{"formula": "HgIn2Se4", "sg": "I-4", "xc": "r2SCAN+rVV10", "C11 [GPa]": 44.8, "C12 [GPa]": 26.4, "C13 [GPa]": 28.7, "C33 [GPa]": 47.4, "C44 [GPa]": 23.8, "C66 [GPa]": 23.0}
{"formula": "FeCo3", "sg": "I4/mmm", "xc": "r2SCAN meta-GGA", "C11 [GPa]": 230, "C12 [GPa]": 181, "C13 [GPa]": 193, "C33 [GPa]": 232, "C44 [GPa]": 133, "C66 [GPa]": 127}
{"formula": "ZnP3O9", "sg": "Cc", "xc": "r2SCAN meta-GGA", "C44 [GPa]": 27.1, "C55 [GPa]": 27.1, "C66 [GPa]": 39.6, "C15 [GPa]": -7.4, "C25 [GPa]": 0.2, "C35 [GPa]": -8.3}
{"formula": "ordered Zr0.5Ti0.5B2", "sg": "P6/mmm", "xc": "r2SCAN meta-GGA", "C11 [GPa]": 622, "C12 [GPa]": 52.3, "C13 [GPa]": 115, "C33 [GPa]": 451, "C44 [GPa]": 259}
{"formula": "Ba6TeSe5", "sg": "C2/m", "xc": "r2SCAN+rVV10", "C44 [GPa]": 31.3, "C55 [GPa]": 31.5, "C66 [GPa]": 23.2, "C15 [GPa]": -11.5, "C25 [GPa]": 11.5, "C35 [GPa]": -0.1}
{"formula": "Sc5Ru", "sg": "C2/m", "xc": "r2SCAN meta-GGA", "C44 [GPa]": 40.1, "C55 [GPa]": 33.4, "C66 [GPa]": 39.4, "C15 [GPa]": -3.7, "C25 [GPa]": -6.2, "C35 [GPa]": 7.0}
{"formula": "ordered Ba0.5Sr0.5Bi2", "sg": "Pm", "xc": "r2SCAN+rVV10", "C44 [GPa]": 20.1, "C55 [GPa]": 16.9, "C66 [GPa]": 27.9, "C15 [GPa]": -2.1, "C25 [GPa]": -1.5, "C35 [GPa]": 0.1}
{"formula": "C11H10O3N2S", "sg": "Cm", "xc": "r2SCAN+rVV10", "C11 [GPa]": 30.8, "C12 [GPa]": 5.2, "C13 [GPa]": 12.2, "C22 [GPa]": 24.8, "C23 [GPa]": 6.8, "C33 [GPa]": 32.2}
{"formula": "Zr8Si", "sg": "I4/mmm", "xc": "r2SCAN meta-GGA", "C11 [GPa]": 147, "C12 [GPa]": 76.6, "C13 [GPa]": 84.1, "C33 [GPa]": 127, "C44 [GPa]": 55.5, "C66 [GPa]": 27.9}
{"formula": "Na2Mn(SO4)2·2H2O", "sg": "P21/c", "xc": "r2SCAN+U", "C44 [GPa]": 17.9, "C55 [GPa]": 35.3, "C66 [GPa]": 16.9, "C15 [GPa]": -6.9, "C25 [GPa]": 0.4, "C35 [GPa]": -7.1}
{"formula": "La3CuAl", "sg": "C2/m", "xc": "r2SCAN meta-GGA", "C44 [GPa]": 13.5, "C55 [GPa]": 16.9, "C66 [GPa]": 25.0, "C15 [GPa]": 2.6, "C25 [GPa]": -3.3, "C35 [GPa]": -2.7}
{"formula": "Mn5Fe(PO4)6", "sg": "P1", "xc": "r2SCAN+U", "C44 [GPa]": 61.8, "C55 [GPa]": 61.6, "C66 [GPa]": 25.7, "C14 [GPa]": 1.4, "C15 [GPa]": -2.4, "C16 [GPa]": -14.3}
{"formula": "Ru4Al3B2", "sg": "P4/mmm", "xc": "r2SCAN meta-GGA", "C11 [GPa]": 441, "C12 [GPa]": 159, "C13 [GPa]": 119, "C33 [GPa]": 490, "C44 [GPa]": 103, "C66 [GPa]": 104}
{"formula": "SrCa5Zn6", "sg": "Cmmm", "xc": "r2SCAN meta-GGA", "C44 [GPa]": 29.2, "C55 [GPa]": 30.1, "C66 [GPa]": 15.1}
{"formula": "Ba2Ag5Al5", "sg": "Amm2", "xc": "r2SCAN meta-GGA", "C44 [GPa]": 29.5, "C55 [GPa]": 46.9, "C66 [GPa]": 35.8}
{"formula": "SrTi2O5", "sg": "Cmcm", "xc": "r2SCAN meta-GGA", "C44 [GPa]": 64.7, "C55 [GPa]": 103, "C66 [GPa]": 60.9}